compound, symmetry, theory, result
SnBiAs2, R3m, r2SCAN+rVV10, shortest Sn–As bond length 2.72 Å; shortest Bi–As bond length 2.81 Å
C8H16Cl2S2Se, C2/c, r2SCAN+rVV10, V_zz at the Cl nucleus 19.1 ×10²¹ V/m²; (V_xx − V_yy)/V_zz at the Cl site 0.19; modulus of the chlorine nuclear quadrupole coupling e²Qq/h 37.7 MHz; frequency of the uppermost Cl NQR line 19.0 MHz